Simulation summary

Within HSE06@PBE, SnCdO2 (P21/m) (at 6 GPa) is found to have a computed smallest direct gap of 1.288 eV. GaAuGeSe4 (I-4) was studied in DFT (LDA), where its computed band gap equals 0.42 eV. Within HSE06@PBE, YGa7P8 (P3m1) is found to have a computed smallest direct gap of 1.923 eV. Within vdW-DF-C09, Zn5CuO6 (P3m1) is found to have an energy of formation of -1.45 eV per atom.